## monoclinic AlCsS2 (C2/c)
HSE06 results
distance from cesium to the closest atom in its first coordination shell: 3.715 Å
longest Cs bond length in the first coordination shell: 3.800 Å

## monoclinic GaTl2Cs3O6 (C2/m)
HSE06 results
distance from cesium to the closest atom in its first coordination shell: 2.938 Å
longest Cs bond length in the first coordination shell: 3.435 Å